Calculated properties

a single F-for-O substitution in an amorphous oxide with cation composition In:Ga:Zn = 2:1:1 (at an O site originally bonded to Zn at 1.91 Å, Zn at 1.95 Å, In at 2.13 Å, In at 2.14 Å, Fermi level at the conduction band minimum, against ½F2 and ½O2) was studied in HSE06 (remark: a learned potential made the glass; not checked against measurements; one site in one model; may include the glass's own relaxation), where its formation energy in charge state +1 equals -0.46 eV.

Within r2SCAN+rVV10, Al in place of Zn at the 180° domain wall on (21-30) in wurtzite ZnO (an IDB* with a kink every 2½ cells, whose step moves those kinks, charge +1, one defect per 89 Å² of wall) (remark: not checked against measurements) is found to have an Eb of the pristine domain wall (same wall area) of 0.491 eV.

Within LDA, Ga-substituted wurtzite AlN (50% cation-site substitution) (stress-free, one quasi-random Al24Ga24N48 cell) (remark: the same calculation in r2SCAN+rVV10 missed its lab check) is found to have a high-frequency relative permittivity ε∞ perpendicular to c of 5.00 and an electronic contribution-only relative permittivity ε∞,33, 3 ∥ c of 5.18.

Within transition-state theory with Eckart tunneling on ωB97M-V//ωB97X-D3(BJ), the gas-phase abstraction SiH4 + O → SiH3 + OH (remark: a structure keeps a stray imaginary mode) is found to have a log10 P_rxn (per collision, T = 100 °C, high-pressure limit) of -2.2, a log10 P_rxn (per collision, T = 200 °C, high-pressure limit) of -2.0, a log10 P_rxn (per collision, T = 300 °C, high-pressure limit) of -1.9 and a log10 P_rxn (per collision, T = 400 °C, high-pressure limit) of -1.8.

Within HSE06 ΔSCF on r2SCAN+rVV10 geometries, an O atom (in C2H5O3Zn; bonded to O and Zn) of the adsorbed product of the step O-ZnEt* + O3 → O-Zn(OOOEt)* (earlier: ZnEt2 binds at O-H and loses Et as C2H6) on hydroxylated (0001) surface of wurtzite ZnO with 5.6 bridging OH groups per nm² (coverage 0.92 per nm²) (remark: not checked against measurements; the slab has an unscreened polarization field; the product may have lower forms) is found to have an O 1s binding energy shift relative to O bonded to O in gas-phase O3 of -6.62 eV.

Within r2SCAN+rVV10, a Hf atom (in C4H12HfO4; bonded to 4 O, and to O of the surface) of reacted Hf(OMe)4 (split into C3H9HfO3 (on O) and CH3O (on Si)) on amorphous SiO2 with 4.1 F atoms/nm² (coverage 0.69 per nm²) (remark: one small patch, and a learned potential made the glass; the surface is metastable, as it has a lower form; other products may be lower) is found to have a shortest Hf–O bond length of 1.90 Å, a largest bonded Hf–O distance of 2.61 Å, a Hf(adsorbate)-O(surface) bond distance of 2.00 Å and a perpendicular height above the outermost heavy atom of the adsorbate-free substrate of 0.2 Å.

Within RPBE, an O vacancy near the interfaces of HfO2 over SiO2 on Si(001) (0.7 Å into the amorphous SiO2 from interface 1, the upper (001) face of Si against SiO2, total charge 0, reaction: Si-Si + HF → Si-F + H-Si) (remark: one path at one site in one model; an end point may not be fully relaxed; not checked against measurements) is found to have an energy of the transition state relative to the final state of 2.49 eV.

Within r2SCAN with a full core hole, an O atom (of a hydroxyl; neighbours In at 2.28 Å (which has 6 O), In at 2.30 Å (6 O), In at 2.31 Å (6 O); H at 0.977 Å; 0.98 Å from the defect) at interstitial H (charge +1; as a hydroxyl; nearest metals In at 2.6 Å, Zn at 2.7 Å, In at 2.7 Å, Ga at 2.7 Å and In at 2.8 Å) in amorphous In-Ga-Zn-O (In:Ga:Zn = 3:1:1) (1 eV broadening, energy scale calibrated to ZnO's measured peak) (remark: not checked against measurements; a learned potential made the glass) is found to have a maximum cross-section σ_max of the 1st of 2 O K-edge absorption peaks of 1.58 Mb and a σ_peak (O K-edge, 2nd of 2 peaks) of 0.93 Mb.

Within transition-state theory on HSE06-D3(BJ)//r2SCAN+rVV10, the ligand transfer Cl* + Hacac → acac* + HCl, which hands acac to a top Cu atom (originally bonded to 3 Cl) on CuCl(110) (1.60 nm² cell) (remark: r2SCAN+rVV10 missed its lab check on barriers; a lower path may exist; the products lie above the transition state; the whole slab distorted, so it may not be the real surface) is found to have a log10 of the surface reaction rate constant in s⁻¹ at 150 °C, from the adsorbed state of -9.9, a log10 of the surface reaction rate constant in s⁻¹ at 250 °C, from the adsorbed state of -5.3 and a log10 of the surface reaction rate constant in s⁻¹ at 350 °C, from the adsorbed state of -2.1.

the product complex of the gas-phase ligand exchange Sc(MeCp)3 + AlH3 → ScH(MeCp)2 + AlH2(MeCp) (singlet) was studied in ωB97M-V//ωB97X-D3(BJ) (remark: not checked against measurements), where its enthalpy change from the free reactants at 298 K equals -142.1 kJ/mol.

Within rev-vdW-DF2 on r2SCAN+rVV10 geometries, single Cr atom on freestanding 1T-TiS2 monolayer with two S vacancies at nearest sites on opposite faces (remark: not checked against measurements; the empty opening is metastable; assumes that the spin changes freely; a lower state that displaces an atom of the sheet isn't counted; a site away from the opening is lower) is found to have a barrier to cross the sheet from its most stable binding site of 1.20 eV.

Within r2SCAN + SOC + Boltzmann transport with a constant relaxation time, Mo2GaC MAX phase [P63/mmc] (r2SCAN structure) (remark: the same calculation in r2SCAN missed its lab check on Hall coefficients for a constant mean free path; the mean Hall coefficient's sign depends on the scattering that is assumed; so anisotropic that a polycrystal's value can lie far from the mean) is found to have a weak-field ordinary Hall coefficient at 295 K with the magnetic field along the a axis of -0.449 ×10⁻¹⁰ m³/C, an ordinary part of the weak-field Hall coefficient at 295 K for H//c (RH < 0 if electron-like) of 0.702 ×10⁻¹⁰ m³/C and a low-field ordinary Hall constant at 295 K, averaged over field directions (positive if hole-like) of -0.065 ×10⁻¹⁰ m³/C.

the Σ31 (651)[-111] symmetric tilt grain boundary in fcc Al was studied in RPBE (remark: not checked against measurements), where its ideal work of separation equals 1.41 J/m2.

gaseous RuCpCl(CO)⁻ (doublet, anion of: carbonylchloro(cyclopentadienyl)ruthenium) was studied in ωB97X-D3(BJ), where its integrated spin density on the Cl atom (Hirshfeld partitioning) equals 0.07 and its Hirshfeld Nα − Nβ for the carbonyl ligand equals 0.04.

Within rev-vdW-DF2, an adsorbed layer of NH on Si-terminated NbSi2(10-12) (1.53 nm² cell) (remark: the surface itself rearranges) is found to have a work function at a coverage of 16.3 per nm² of 3.98 eV, a mean atoms-in-molecules (Bader) net charge per adsorbate at 16.3 per square nanometre of -1.41 e, a work function at a coverage of 17.6 per nm² of 4.41 eV and a mean atoms-in-molecules (Bader) net charge per adsorbate at 17.6 per square nanometre of -1.40 e.

Within optB88-vdW//rev-vdW-DF2, 1,3-CHD* → cyclo[CH2CHCHCHCHCH]* + H* on the Mo(321) surface (chd: 1,3-cyclohexadiene) (remark: not checked against measurements) is found to have a reaction energy at infinite separation of the adsorbed species of -0.44 eV.

Within HISS, a Si dangling bond (backed by two O and one Si) near the interface of SiO2 on Si(001) (model 2) (0.9 Å into the amorphous SiO2 from interface 1, total charge 0, reaction: Si• + NH3 → Si-NH2 + H) (remark: one path at one site in one model; the bonds that change differ from those named; the released atom ends up bonded, not free; not checked against measurements) is found to have a transition-state energy relative to the isolated neutral dangling bond and gas-phase NH3 of 0.84 eV.

Within DLPNO-CCSD(T)/CBS//B3LYP-D4 plus ωB97M-V/SMD solvation, the aqueous cleavage of the Si-Si bond of SiH3-SiH3 (a cluster model of silicon) by water (helped by HF) (3 further explicit waters, etchant at 1 mol/L, direct path with no adduct) (remark: this method missed its lab check) is found to have a ΔG of the reactant complex vs. separated reactants (25 °C) of 30.5 kJ/mol, a free-energy barrier from the separated reactants for Si–O bond formation and Si–Si bond cleavage with 5 hydrogen transfers at 25 °C of 152.8 kJ/mol and a Gibbs free energy of the product complex relative to the separated reactants at 25 °C of -41.5 kJ/mol.

Within PBE0-D3(BJ)//ωB97X-D3(BJ), gaseous GeBrI (name: bromoiodogermylene) (remark: not checked against measurements) is found to have a first adiabatic ionization energy of 9.16 eV and an adiabatic electron affinity of 1.78 eV.

Within LC-ωPBE-D3(BJ)/SMD//B3LYP-D4, aqueous Si–N bond cleavage by HF and H3O⁺ at a SiF-NH corner site of the Si4(NH)6 cage model of silicon nitride (other corners H-terminated) (3 further explicit waters, etchant at 1 mol/L, its parts already together, associative path) (remark: this method missed its lab check; in ωB97M-V/SMD it lies below a neighboring minimum, so is no barrier from that side) is found to have a ΔG(isolated reactants → transition state 2) for cleavage of the Si–N bond at 25 °C of -87.5 kJ/mol.

Within r2SCAN+rVV10, Ir single atom on free-standing 1L h-BN with a 5-7-7-5 Stone-Wales defect (at its deepest site) (remark: the atom heals the defect) is found to have a z (mid-plane of the sheet = 0) of 2.04 Å, a Bader partial charge of iridium of -0.05 e, a Hirshfeld moment on Ir of 0.98 μB, a net spin moment of 1 μB and a shortest Ir–N distance d_min of 2.03 Å.

Within HSE06 ΔSCF on r2SCAN geometries, N_i in 4H-CSi (4H polytype, charge +1, on the C site with 4 Si at 1.88 to 1.90 Å, atom: Si with 1 N at 1.77 Å and 3 C at 1.83 to 1.89 Å, 1.8 Å from the defect) (remark: such values missed their lab check; the frozen core may make Si's shifts 10 to 20% too large) is found to have a silicon 2p core-electron binding energy minus its value at the same site in the defect-free lattice of 0.95 eV and a Si 2p BE shift referenced to the mean over Si sites in the pristine host of 0.93 eV.

Within HSE06, interstitial H in amorphous Ga-Zn-O with an Ga/Zn atomic ratio of 1/2 (mean over 3 sites with 1 Ga around the site, Fermi level at the conduction band minimum, against ½H2) (remark: a learned potential made the glass; not checked against measurements) is found to have an E_f (q = -1, hydride only at q = -1) of 0.51 eV.

Within B2GP-PLYP-D3(BJ)//ωB97X-D3(BJ), the gas-phase dissociative ionization e⁻ + c-C4H6F2 → C4H5F2⁺ (SMILES FC1(F)[CH]CC1) (rearranged) + H + 2 e⁻ (parent molecule: 1,1-difluorocyclobutane) (remark: this method's mean absolute error is over its lab check's limit) is found to have a thermodynamic threshold (T = 0 K) of 11.28 eV.

gaseous AlHMe2 (name: hydridodimethylaluminium (DMAH)) was studied in ωB97M-V//ωB97X-D3(BJ), where its IE_v equals 10.07 eV and its first adiabatic ionization energy equals 9.20 eV.

Within ωB97M-V//PBE0-D3(BJ), the gas-phase reaction GeH3(NEt2) → GeH2 + HNEt2 (remark: not checked against measurements) is found to have a reaction enthalpy at 298 K of 134.4 kJ/mol, a Gibbs free energy change of the reaction at 298 K and 1 bar of 88 kJ/mol, a Gibbs free energy change of the reaction at 500 K and 1 bar of 55 kJ/mol and a Gibbs free energy change of the reaction at 700 K and 1 bar of 24 kJ/mol.

Within RPBE//r2SCAN+rVV10, the reaction HI(g) → I(surface) + 1/2 H2(g) on iridium (111) surface, bare before adsorption, with 7.9 × 10¹⁴ I atoms/cm² adsorbed (0.76 nm² cell) (remark: r2SCAN+rVV10 missed its lab check) is found to have a mean differential reaction energy over the range from zero to this coverage of -0.54 eV.

Within PBE0-D3(BJ)/SMD//B3LYP-D4 with no outer waters, the aqueous conversion of [NbOF(OH)4]²⁻ (octahedral, singlet) to [NbO2F(OH)2]²⁻ (trigonal bipyramidal, singlet) (balanced by liquid water) (remark: not checked against measurements) is found to have a Gibbs energy change under standard-state conditions at 25 °C of -2.8 kJ/mol.

The reaction Si-O + HF → Si-F + H-O of one molecule with one Si-O bond in amorphous SiOCN with 11 at.% H (Si40O40N18C10H14 model) (at one 1.66 Å bond picked as typical, with the attacked Si bonded to 2 O, 1 N and 1 C, and the leaving O to 2 Si at an angle of 120° to the bond) was studied in rev-vdW-DF2 on r2SCAN+rVV10 geometries (remark: not checked against measurements; the glass is a bond-switching model), where its ΔE(free molecule + empty glass → pre-reaction complex) equals -0.42 eV.

the homogeneous gas reaction RhCl3 + SiH3 → RhCl2 + SiH3Cl (abstraction route) was studied in ωB97X-D3(BJ) (remark: a ground state's spin is unsure), where its entropy of activation at 298 K with respect to the free reactants (doublet channel, 1 bar standard state) equals -153.8 J/(mol K) and its ZPE(TS) − ΣZPE(isolated reactants) for the doublet path equals 12.4 kJ/mol.

Within HSE06 on r2SCAN geometries, an In atom (with a share of the trapped electrons; neighbours O at 2.10, 2.13, 2.28, 2.28 and 2.40 Å; nearest metal Ga at 2.76 Å; 1.99 Å from the defect) at an O vacancy (charge 0; the missing O was bonded to 3 In and 1 Ga; nearest metals Ga at 1.7 Å, In at 2.0 Å, In at 2.5 Å, In at 2.7 Å and In at 3.2 Å) in amorphous InGaO_x (In/Ga = 1/1) (remark: such values missed their lab check, which had only other elements; a learned potential made the glass; it may ionize in a larger cell; the sign means little, as η is near 1) is found to have a C_Q (e²qQ/h) of ¹¹⁵In of -280 MHz and an electric field gradient asymmetry parameter of 0.95.

Within ωB97M-V//ωB97X-D3(BJ), gaseous SbOBr3 (name: tribromooxoantimony) is found to have a proportion of Br 4p character in the extra electron's orbital in the optimised anion structure of 54 %, a proportion of Sb 5s character in the extra electron's orbital in the optimised anion structure of 24 %, a proportion of O 2p character in the extra electron's orbital in the optimised anion structure of 11 %, a proportion of Sb 5p character in the extra electron's orbital in the optimised anion structure of 8 % and a r.m.s. radius of the attached electron's orbital in the geometry-optimised anion of 2.5 Å.